Computed values

Compound  Space group  Functional  Result
PaAs  Fm-3m  DFT-r2SCAN  Pa-6d N(E$_{F}$) per eV per Pa atom 0.25; Pa-5f N(E$_{F}$) per eV per Pa atom 1.33; As-4s N(E$_{F}$) per eV per As atom 0.004; As-4p N(E$_{F}$) per eV per As atom 0.022
Cu-Au-In compound CuAuIn$_{2}$  Amm2, No. 38  DFT-r2SCAN  Cu-3d N(E$_{F}$) per eV per Cu atom 0.080; Au-5d N(E$_{F}$) per eV per Au atom 0.074; In-5s N(E$_{F}$) per eV per In atom 0.11; In-5p N(E$_{F}$) per eV per In atom 0.33
Zr-Ni-Pt compound Zr$_{2}$NiPt$_{9}$  P4/mmm, No. 123  DFT-r2SCAN  Zr-4d N(E$_{F}$) per eV per Zr atom 0.22; Ni-3d N(E$_{F}$) per eV per Ni atom 1.04; Pt-5d N(E$_{F}$) per eV per Pt atom 0.61
manganese palladium antimonide (Mn$_{2}$Pd$_{8}$Sb)  C2/m, No. 12  DFT-r2SCAN  Mn-3d N(E$_{F}$) per eV per Mn atom 0.15; Pd-4d N(E$_{F}$) per eV per Pd atom 0.26; Sb-5s N(E$_{F}$) per eV per Sb atom 0.11; Sb-5p N(E$_{F}$) per eV per Sb atom 0.39
niobium cobalt boride (NbCo$_{3}$B$_{2}$)  P6/mmm, No. 191  DFT-r2SCAN  Nb-4d N(E$_{F}$) per eV per Nb atom 0.60; Co-3d N(E$_{F}$) per eV per Co atom 0.52; B-2p N(E$_{F}$) per eV per B atom 0.13
Fe$_{2}$ZrBC  Cmcm, No. 63  DFT-r2SCAN  Zr-4d N(E$_{F}$) per eV per Zr atom 0.44; Fe-3d N(E$_{F}$) per eV per Fe atom 0.50; B-2p N(E$_{F}$) per eV per B atom 0.15; C-2p N(E$_{F}$) per eV per C atom 0.12
Hf-Zr-Pd compound Hf$_{2}$ZrPd  P4/mmm, No. 123  DFT-r2SCAN  Hf-5d N(E$_{F}$) per eV per Hf atom 0.87; Zr-4d N(E$_{F}$) per eV per Zr atom 0.62; Pd-4d N(E$_{F}$) per eV per Pd atom 0.25
zirconium nickel silicide (Zr$_{4}$NiSi)  I422, No. 97  DFT-r2SCAN  Zr-4d N(E$_{F}$) per eV per Zr atom 1.06; Ni-3d N(E$_{F}$) per eV per Ni atom 0.57; Si-3p N(E$_{F}$) per eV per Si atom 0.23